Calculated properties

According to PET-OMat-S (machine-learned potential), the neutral point defect V_K in CsK2Au3Sb2 in R-3m, No. 166 (32-atom host supercell, chemical potentials taken from the elemental phases) has a defect formation energy of 1.0 eV. According to HSE06+BSE, an ultrathin sheet of In3SeF7 in P3m1, No. 156 (number of layers: 1) has a binding energy of the lowest direct exciton of 2.250 eV and an energy of the lowest bright exciton of 2.083 eV. According to HISS, the MgNbCo2 (1 1 0) surface in Fm-3m, No. 225 (4.2-Å-thick slab) has a net moment of 0.3 μB per atom. At the DFT (r2SCAN) level, the neutral point defect V_Mn in LaMn2Al2C in P4/mmm, No. 123 (calculated in a cell of 24 atoms) (remark: doubtful: the cell may not be fully relaxed) shows a net spin moment of the cell of 10.03 μB and a largest spin moment on one atom of 2.362 μB. According to DFT (PBEsol), C substituting for Si in Zr2MoSi2 in P4/mbm (1 in 12) has a substitution energy of 2.1 eV. According to DFT (PBEsol), the Ni7In3 (1 0 0) surface in C2/m, No. 12 (13.0-Å-thick slab) has a surface energy of 1.6 J/m². According to r2SCAN+rVV10, a sheet of AgHS in Aem2 (1 layer) has a calculated band gap of 2.2 eV. At the SCAN+rVV10 level, Mg4Pd2Sn5 in P2/m, No. 10 shows a density of states within about 0.4 eV of the Fermi level of 0.366 states/eV per atom. At the HISS level, the (0 0 1) surface of lanthanum orthoantimonate (LaSbO4) in C2/c, No. 15 (10.2-Å-thick slab) shows a calculated smallest direct gap of 4.634 eV. At the rev-vdW-DF2 level, Pb substituting for Ag in Pt3Ag in I4/mmm (20% Pb) shows a density of states within about 0.4 eV of the Fermi level of 1.081 states/eV per atom. According to r2SCAN+D3(BJ), the neutral point defect V_Hf (site 2 of 4) in Hf4ZrSe8Te2 in P3m1, No. 156 (45-atom host supercell, chemical potentials taken from the elemental phases) has a defect formation energy of 5.2 eV. According to hybrid DFT (HSE06), the neutral point defect V_Sr in Sr2HFCl2 in P-4m2, No. 115 (calculated in a cell of 24 atoms) has a mean outward shift of the defect site's first shell of neighbours of -0.257 Å and a largest shift of a host atom of 0.798 Å.